Simulation summary

Task: estimate the scalar-relativistic CCSD(T) result for an isolated Cd⁰–Ba⁰ atom pair (head-on approach along the lowest potential curve found, at the stated c.m. energy) (remark: not checked against measurements).
Answer: distance of closest approach (at 1000 eV) 0.736 Å

Task: estimate the scalar-relativistic MP2 result for an isolated pair of neutral O and W atoms (lowest electronic state found, head-on collision, by centre-of-mass energy) (remark: not checked against measurements; lacks spin-orbit coupling, which matters here).
Answer: distance of closest approach (at 1 eV) 1.284 Å, distance of closest approach (at 3 eV) 1.255 Å, distance of closest approach (at 10 eV) 1.180 Å, distance of closest approach (at 30 eV) 1.053 Å and distance of closest approach (at 100 eV) 0.861 Å

Q: What does scalar-relativistic Hartree-Fock give for an isolated Li⁰–As⁰ atom pair (head-on approach along the lowest potential curve found, at the stated c.m. energy) (remark: not checked against measurements)?
A: The distance of closest approach (at 1000 eV) is 0.2752 Å and the distance of closest approach (at 3000 eV) is 0.1636 Å.

Task: estimate the scalar-relativistic CCSD(T) result for an isolated Sr⁰–Rh⁰ atom pair (head-on approach along the lowest potential curve found, at the stated c.m. energy) (remark: not checked against measurements).
Answer: distance of closest approach (at 10 eV) 1.560 Å, distance of closest approach (at 30 eV) 1.369 Å, distance of closest approach (at 100 eV) 1.128 Å, distance of closest approach (at 300 eV) 0.907 Å, distance of closest approach (at 1000 eV) 0.666 Å and distance of closest approach (at 3000 eV) 0.4721 Å

Q: What does scalar-relativistic Hartree-Fock give for an isolated F⁰–Bi⁰ atom pair (head-on approach along the lowest potential curve found, at the stated c.m. energy) (remark: not checked against measurements; lacks spin-orbit coupling, which matters here)?
A: The distance of closest approach (at 1 eV) is 1.636 Å, the distance of closest approach (at 3 eV) is 1.560 Å, the distance of closest approach (at 10 eV) is 1.415 Å, the distance of closest approach (at 30 eV) is 1.232 Å and the distance of closest approach (at 100 eV) is 0.994 Å.

Task: estimate the scalar-relativistic ωB97M-V result for an isolated Xe⁰–Au⁰ atom pair (head-on approach along the lowest potential curve found, at the stated c.m. energy) (remark: not checked against measurements).
Answer: distance of closest approach (at 1 eV) 2.343 Å, distance of closest approach (at 3 eV) 2.111 Å, distance of closest approach (at 10 eV) 1.839 Å, distance of closest approach (at 30 eV) 1.578 Å, distance of closest approach (at 100 eV) 1.290 Å and distance of closest approach (at 300 eV) 1.039 Å

Q: What does scalar-relativistic Hartree-Fock give for an isolated Ga⁰–Ru⁰ atom pair (head-on approach along the lowest potential curve found, at the stated c.m. energy) (remark: not checked against measurements)?
A: The distance of closest approach (at 1000 eV) is 0.615 Å and the distance of closest approach (at 3000 eV) is 0.4436 Å.

Q: What does scalar-relativistic r²SCAN give for an isolated Ge⁰–Os⁰ atom pair (head-on approach along the lowest potential curve found, at the stated c.m. energy) (remark: not checked against measurements)?
A: The distance of closest approach (at 300 eV) is 0.895 Å, the distance of closest approach (at 1000 eV) is 0.667 Å and the distance of closest approach (at 3000 eV) is 0.4941 Å.

Task: estimate the scalar-relativistic r²SCAN result for an isolated pair of neutral N and O atoms (lowest electronic state found, head-on collision, by centre-of-mass energy) (remark: not checked against measurements).
Answer: distance of closest approach (at 1 eV) 0.879 Å, distance of closest approach (at 3 eV) 0.856 Å, distance of closest approach (at 10 eV) 0.796 Å, distance of closest approach (at 30 eV) 0.697 Å, distance of closest approach (at 100 eV) 0.551 Å and distance of closest approach (at 300 eV) 0.4017 Å

Q: What does scalar-relativistic CCSD(T) give for an isolated Rb⁰–Nb⁰ atom pair (head-on approach along the lowest potential curve found, at the stated c.m. energy) (remark: not checked against measurements)?
A: The distance of closest approach (at 10 eV) is 1.751 Å, the distance of closest approach (at 30 eV) is 1.478 Å, the distance of closest approach (at 100 eV) is 1.173 Å, the distance of closest approach (at 300 eV) is 0.906 Å, the distance of closest approach (at 1000 eV) is 0.642 Å and the distance of closest approach (at 3000 eV) is 0.4616 Å.

Q: What does scalar-relativistic Hartree-Fock give for an isolated S⁰–Fe⁰ atom pair (head-on approach along the lowest potential curve found, at the stated c.m. energy) (remark: not checked against measurements)?
A: The distance of closest approach (at 1000 eV) is 0.4688 Å and the distance of closest approach (at 3000 eV) is 0.3119 Å.

Q: What does scalar-relativistic MP2 give for an isolated Ni⁰–Os⁰ atom pair (head-on approach along the lowest potential curve found, at the stated c.m. energy) (remark: not checked against measurements; lacks spin-orbit coupling, which matters here)?
A: The distance of closest approach (at 30 eV) is 1.289 Å and the distance of closest approach (at 100 eV) is 1.067 Å.

Task: estimate the scalar-relativistic ωB97M-V result for an isolated Zn⁰–Sn⁰ atom pair (head-on approach along the lowest potential curve found, at the stated c.m. energy) (remark: not checked against measurements).
Answer: distance of closest approach (at 1 eV) 2.066 Å, distance of closest approach (at 3 eV) 1.892 Å, distance of closest approach (at 10 eV) 1.639 Å, distance of closest approach (at 30 eV) 1.384 Å, distance of closest approach (at 100 eV) 1.113 Å and distance of closest approach (at 300 eV) 0.879 Å

Q: What does scalar-relativistic LDA give for an isolated Ne⁰–Xe⁰ atom pair (head-on approach along the lowest potential curve found, at the stated c.m. energy) (remark: the same calculation in r2SCAN missed its lab check on noble gases' repulsion below 80 eV)?
A: The distance of closest approach (at 1 eV) is 2.277 Å, the distance of closest approach (at 3 eV) is 1.985 Å, the distance of closest approach (at 10 eV) is 1.623 Å, the distance of closest approach (at 30 eV) is 1.283 Å, the distance of closest approach (at 100 eV) is 0.985 Å and the distance of closest approach (at 300 eV) is 0.750 Å.

Q: What does scalar-relativistic CCSD(T) give for an isolated Al⁰–Ar⁰ atom pair (head-on approach along the lowest potential curve found, at the stated c.m. energy) (remark: not checked against measurements; less sure, as one determinant describes the pair poorly)?
A: The distance of closest approach (at 3000 eV) is 0.2546 Å.

Task: estimate the scalar-relativistic LDA result for an isolated Sc⁰–Zn⁰ atom pair (head-on approach along the lowest potential curve found, at the stated c.m. energy) (remark: not checked against measurements).
Answer: distance of closest approach (at 1000 eV) 0.518 Å and distance of closest approach (at 3000 eV) 0.3531 Å

Task: estimate the scalar-relativistic LDA result for an isolated Ga⁰–Pb⁰ atom pair (head-on approach along the lowest potential curve found, at the stated c.m. energy) (remark: not checked against measurements; lacks spin-orbit coupling, which matters here).
Answer: distance of closest approach (at 1 eV) 1.932 Å, distance of closest approach (at 3 eV) 1.831 Å, distance of closest approach (at 10 eV) 1.641 Å, distance of closest approach (at 30 eV) 1.418 Å and distance of closest approach (at 100 eV) 1.158 Å

Q: What does scalar-relativistic r²SCAN give for an isolated Cs⁰–Bi⁰ atom pair (head-on approach along the lowest potential curve found, at the stated c.m. energy) (remark: not checked against measurements; lacks spin-orbit coupling, which matters here)?
A: The distance of closest approach (at 1 eV) is 2.592 Å, the distance of closest approach (at 3 eV) is 2.324 Å, the distance of closest approach (at 10 eV) is 2.012 Å, the distance of closest approach (at 30 eV) is 1.705 Å and the distance of closest approach (at 100 eV) is 1.360 Å.

Task: estimate the scalar-relativistic Hartree-Fock result for an isolated Ar⁰–Cd⁰ atom pair (head-on approach along the lowest potential curve found, at the stated c.m. energy) (remark: not checked against measurements).
Answer: distance of closest approach (at 1000 eV) 0.584 Å and distance of closest approach (at 3000 eV) 0.3953 Å

Q: What does scalar-relativistic MP2 give for an isolated F⁰–V⁰ atom pair (head-on approach along the lowest potential curve found, at the stated c.m. energy) (remark: not checked against measurements)?
A: The distance of closest approach (at 1 eV) is 1.294 Å, the distance of closest approach (at 3 eV) is 1.248 Å, the distance of closest approach (at 10 eV) is 1.141 Å, the distance of closest approach (at 30 eV) is 0.978 Å, the distance of closest approach (at 100 eV) is 0.752 Å and the distance of closest approach (at 300 eV) is 0.567 Å.

Q: What does scalar-relativistic ωB97M-V give for an isolated Na⁰–Ni⁰ atom pair (head-on approach along the lowest potential curve found, at the stated c.m. energy) (remark: not checked against measurements)?
A: The distance of closest approach (at 1 eV) is 1.757 Å, the distance of closest approach (at 3 eV) is 1.585 Å, the distance of closest approach (at 10 eV) is 1.322 Å, the distance of closest approach (at 30 eV) is 1.092 Å, the distance of closest approach (at 100 eV) is 0.851 Å and the distance of closest approach (at 300 eV) is 0.624 Å.

Task: estimate the scalar-relativistic MP2 result for an isolated pair of neutral Zn and I atoms (lowest electronic state found, head-on collision, by centre-of-mass energy) (remark: not checked against measurements).
Answer: distance of closest approach (at 1 eV) 1.931 Å, distance of closest approach (at 3 eV) 1.822 Å, distance of closest approach (at 10 eV) 1.622 Å, distance of closest approach (at 30 eV) 1.386 Å, distance of closest approach (at 100 eV) 1.113 Å and distance of closest approach (at 300 eV) 0.884 Å

Q: What does scalar-relativistic r²SCAN give for an isolated Si⁰–Cl⁰ atom pair (head-on approach along the lowest potential curve found, at the stated c.m. energy) (remark: not checked against measurements)?
A: The distance of closest approach (at 1 eV) is 1.543 Å, the distance of closest approach (at 3 eV) is 1.489 Å, the distance of closest approach (at 10 eV) is 1.363 Å, the distance of closest approach (at 30 eV) is 1.180 Å, the distance of closest approach (at 100 eV) is 0.904 Å and the distance of closest approach (at 300 eV) is 0.636 Å.

Task: estimate the scalar-relativistic LDA result for an isolated Tc⁰–In⁰ atom pair (head-on approach along the lowest potential curve found, at the stated c.m. energy) (remark: not checked against measurements).
Answer: distance of closest approach (at 1 eV) 1.955 Å, distance of closest approach (at 3 eV) 1.873 Å, distance of closest approach (at 10 eV) 1.700 Å, distance of closest approach (at 30 eV) 1.473 Å, distance of closest approach (at 100 eV) 1.190 Å and distance of closest approach (at 300 eV) 0.936 Å

Task: estimate the scalar-relativistic PBE0 result for an isolated pair of neutral He and Be atoms (lowest electronic state found, head-on collision, by centre-of-mass energy) (remark: not checked against measurements).
Answer: distance of closest approach (at 1000 eV) 0.0790 Å

Q: What does scalar-relativistic ωB97M-V give for an isolated Te⁰–Ta⁰ atom pair (head-on approach along the lowest potential curve found, at the stated c.m. energy) (remark: not checked against measurements; lacks spin-orbit coupling, which matters here)?
A: The distance of closest approach (at 1 eV) is 1.981 Å, the distance of closest approach (at 3 eV) is 1.913 Å, the distance of closest approach (at 10 eV) is 1.765 Å, the distance of closest approach (at 30 eV) is 1.551 Å and the distance of closest approach (at 100 eV) is 1.260 Å.

Q: What does scalar-relativistic CCSD(T) give for an isolated pair of neutral Cu and Kr atoms (lowest electronic state found, head-on collision, by centre-of-mass energy) (remark: not checked against measurements)?
A: The distance of closest approach (at 1000 eV) is 0.589 Å and the distance of closest approach (at 3000 eV) is 0.4089 Å.

Q: What does scalar-relativistic PBE0 give for an isolated H⁰–Cl⁰ atom pair (head-on approach along the lowest potential curve found, at the stated c.m. energy) (remark: not checked against measurements)?
A: The distance of closest approach (at 1000 eV) is 0.1215 Å and the distance of closest approach (at 3000 eV) is 0.0567 Å.

Task: estimate the scalar-relativistic r²SCAN result for an isolated Y⁰–Hf⁰ atom pair (head-on approach along the lowest potential curve found, at the stated c.m. energy) (remark: not checked against measurements; lacks spin-orbit coupling, which matters here).
Answer: distance of closest approach (at 1 eV) 1.983 Å, distance of closest approach (at 3 eV) 1.872 Å, distance of closest approach (at 10 eV) 1.678 Å, distance of closest approach (at 30 eV) 1.450 Å and distance of closest approach (at 100 eV) 1.174 Å

Q: What does scalar-relativistic r²SCAN give for an isolated F⁰–Rh⁰ atom pair (head-on approach along the lowest potential curve found, at the stated c.m. energy) (remark: not checked against measurements)?
A: The distance of closest approach (at 1000 eV) is 0.4647 Å and the distance of closest approach (at 3000 eV) is 0.3035 Å.

Task: estimate the scalar-relativistic PBE0 result for a free pair of neutral niobium atoms (head-on approach along the lowest potential curve found, at the stated c.m. energy) (remark: not checked against measurements).
Answer: distance of closest approach (at 1000 eV) 0.661 Å and distance of closest approach (at 3000 eV) 0.4703 Å

Q: What does scalar-relativistic ωB97M-V give for an isolated Co⁰–Os⁰ atom pair (head-on approach along the lowest potential curve found, at the stated c.m. energy) (remark: not checked against measurements)?
A: The distance of closest approach (at 300 eV) is 0.853 Å, the distance of closest approach (at 1000 eV) is 0.646 Å and the distance of closest approach (at 3000 eV) is 0.4711 Å.